DFT results

According to PBE0-D3(BJ), the gas-phase reaction Se(NCO)2 → Se(NCO) + NCO has an initial-state Se-N bond length for the ligand that is lost of 1.838 angstrom, a total Mayer-Wiberg bond order to the leaving ligand of 0.86, a relaxed force constant of the cleaved bond, before cleavage of 197 N/m, a Q_Bader(L), L = leaving ligand, reactant geometry of -0.46 e and an electronic bond dissociation energy without fragment relaxation of 262 kJ mol⁻¹.